## monoclinic LaAl₄C₃N (Cm, #8)
r2SCAN results
calculated density: 4.39 g/cm3
formation energy with respect to competing phases: 4 meV per atom
cohesive energy: 5.71 eV per atom

## monoclinic Mo₅N₈ (P2/m, #10)
r2SCAN results
calculated density: 7.40 g/cm3
cohesive energy: 5.59 eV per atom
N(E_F): 0.06 per eV per atom